DFT results

According to DFT-PBEsol, the (1 1 0) facet of Al1 Mg1 Rh2 (P4/mmm) (thickness t = 8.5 Å) has a density of states within about 0.2 eV of the Fermi level of 0.554 states/eV per atom.

At the r2SCAN+rVV10 level, the (11-20) facet of Ca1 Si1 Zn1 (P6_3/mmc) (thickness t = 6.3 Å) shows a density of states within about 0.2 eV of the Fermi level of 0.465 states/eV per atom.

According to HSE12s, the (11-20) facet of Bi1 In1 Sn1 (P3m1) (thickness t = 5.1 Å) has a density of states within about 0.2 eV of the Fermi level of 0.184 states/eV per atom.

At the SG4 level, the (1 0 0) facet of Co1 Ta2 (I4/mcm) (thickness t = 12.1 Å) shows a density of states within about 0.2 eV of the Fermi level of 1.026 states/eV per atom.

At the HSEsol level, the (001) surface of MnIr4 (I4/m) (5.7 Å film) (remark: not the ground state) shows a density of states within about 0.2 eV of the Fermi level of 0.696 states/eV per atom, a spin polarisation near the Fermi level of 10.09 % and a largest spin moment on one atom of 4.431 μB.

At the DFT-PBEsol level, the (1 1 0) facet of Cu1 Sc1 Y1 (I4mm) (thickness t = 7.0 Å) shows a density of states within about 0.2 eV of the Fermi level of 1.405 states/eV per atom.

According to DFT-HSE06, CrAl3 (P63/mmc) has a density of states within about 0.2 eV of the Fermi level of 0.222 states/eV per atom, a spin polarisation near the Fermi level of -24.85 % and a largest spin moment on one atom of 3.394 μB.

At the DFT-HSE06 level, the (1 1 0) facet of Ag1 Au1 La2 Mg4 (Amm2) (thickness t = 9.9 Å) shows a density of states within about 0.2 eV of the Fermi level of 0.555 states/eV per atom.

At the DFT-r2SCAN level, Fe3 Ni1 Pt2 (C2/m) shows a density of states within about 0.2 eV of the Fermi level of 0.574 states/eV per atom, a spin polarisation near the Fermi level of -48.16 % and a largest spin moment on one atom of 3.180 μB.

According to HSEsol, the (0 0 1) facet of Ca1 Mg3 Zn1 (P2_1/m) (thickness t = 7.8 Å) (remark: doubtful) has a density of states within about 0.2 eV of the Fermi level of 0.418 states/eV per atom.

According to DFT-r2SCAN, a (110)-cut slab of P1 Pt1 Ru1 (thickness of about 8 Å, with substitution of the outermost Pt by Ni) has a density of states within about 0.2 eV of the Fermi level of 0.550 states/eV per atom.

At the BEEF-vdW level, the (10-10) surface of Y6MoSb2 (P-62m) (14.0 Å film) shows a density of states within about 0.2 eV of the Fermi level of 0.859 states/eV per atom.